First-principles data

r2SCAN gives WB4 (space group P63/mmc) (face: (0 0 1), rich: B) a surface energy of the lowest termination of (001) at the B-rich limit of 3.22 J/m² and a work function of the lowest termination of (001) at the B-rich limit of 5.67 eV.
r2SCAN gives WMo4 (space group C2/m) a density of 12.01 g/cm³, an energy above competing phases of 3 meV/atom, a cohesive energy of 6.10 eV/atom and a states at Fermi level of 0.52 per eV per atom.
r2SCAN gives TaW7 (space group Im-3m) a shear modulus of 144 GPa and a Young's modulus of 375 GPa.
r2SCAN gives pyroxene SrCoGe2O6 a density of 5.13 g/cm³, an energy above competing phases of 7 meV/atom and a cohesive energy of 5.17 eV/atom.
r2SCAN gives Hg15Cd16MoO16Se16 (space group P1) a calculated band gap of 0.00 eV.
r2SCAN gives the (001) ZnAlSbTe surface (space group Pmm2) (remark: may be polar) a surface energy of 0.55 J/m2.
r2SCAN gives a neutral Au-site vacancy (VAu) in BaAu2Sb2 (space group P21/m) (Au-rich) a defect formation energy of 0.37 eV.
HSE06 gives Ca6SnO8 (space group Fm-3m) a calculated least direct gap of 4.92 eV and a calculated band gap with spin-orbit coupling of 4.90 eV.
r2SCAN predicts that the (001) Ti3Ru2 surface (space group P4/mmm) has a surface energy of 1.97 J/m2.
HSE06 with spin-orbit coupling where it matters, at 300 K predicts that Ba4Ta2O9 (space group P63/m) has a density-of-states mass of the electrons in HSE06 of 1.98 mₑ.
r2SCAN gives a neutral O-site vacancy (VO) in RbMnO2 (space group P-1) a change of the net moment by a vacancy of 0.00 μB.
r2SCAN+rVV10 gives Mn2NbS6 (space group C2/m) a barrier to sliding of 2.38 meV/Å² and a barrier to sliding, at the harder gap if there are two of 2.38 meV/Å².